Calculated properties

thorium digermanide(100) surface in Cmmm, 6.0 Å film / r2SCAN+D3(BJ)-ATM / density of states within about 0.2 eV of the Fermi level: 0.855 states/eV per atom
Ti2VC3 in Immm, (001) surface, 18.0 Å film / DFT-LDA / density of states within about 0.2 eV of the Fermi level: 0.350 states/eV per atom
CoNi(001) surface in Fd-3m, 3.5 Å film / DFT (PBEsol) / density of states within about 0.2 eV of the Fermi level: 1.343 states/eV per atom / spin polarisation near the Fermi level: -74.64 % / largest spin moment on one atom: 1.877 μB
Ir3Rh in C2/m / DFT (PBE) / density of states within about 0.2 eV of the Fermi level: 0.970 states/eV per atom / mean Fermi velocity: 5.680 10⁵ m/s
MoPtNi in Imm2, (100) surface, 6.7 Å film / DFT (r2SCAN) / density of states within about 0.2 eV of the Fermi level: 0.976 states/eV per atom
WC-type NbN in P-6m2 / PBE+SOC / density of states within about 0.2 eV of the Fermi level: 0.117 states/eV per atom
α-elemental tantalum / DFT (PBEsol) / density of states within about 0.2 eV of the Fermi level: 1.354 states/eV per atom / mean Fermi velocity: 5.889 10⁵ m/s
Ru3Ta(111) surface in Pm-3m, 6.7 Å film / DFT (PBE) / density of states within about 0.2 eV of the Fermi level: 1.196 states/eV per atom
MoPt2-type Pt2V(001) surface in Immm, 16.8 Å film / DFT (PBE) / density of states within about 0.2 eV of the Fermi level: 1.051 states/eV per atom
L10 FeNi(110) surface in P4/mmm, 7.0 Å film / DFT (PBEsol) / density of states within about 0.2 eV of the Fermi level: 1.091 states/eV per atom / spin polarisation near the Fermi level: -64.36 % / largest spin moment on one atom: 2.912 μB
L12 NaPb3(111) surface, 11.2 Å film / revPBE+D3(BJ) (remark: doubtful) / density of states within about 0.2 eV of the Fermi level: 0.515 states/eV per atom
NiPdSi2, slab cut parallel to the (010) plane, about 12 Å thick (on the ordered crystal's own axes), with Ru for the outermost Pd / DFT (PBEsol) / density of states within about 0.2 eV of the Fermi level: 0.388 states/eV per atom
columbium carbide(10-10) surface in P63/mmc, 10.8 Å film / DFT (r2SCAN) / density of states within about 0.2 eV of the Fermi level: 0.448 states/eV per atom
Mo2W(001) surface in Cmcm, 8.9 Å film / DFT-LDA / density of states within about 0.2 eV of the Fermi level: 0.920 states/eV per atom
indium metal, slab cut parallel to the (0001) plane, about 8 Å thick, with Ge for the outermost In / DFT (PBE) / density of states within about 0.2 eV of the Fermi level: 0.675 states/eV per atom
PdTe2 in P-3m1, (10-10) surface, 17.5 Å film / DFT-LDA / density of states within about 0.2 eV of the Fermi level: 0.458 states/eV per atom